PET-MAD-S 1.6 (machine-learned potential) gives La6InPb3 (#25) an incompressibility of 43 GPa.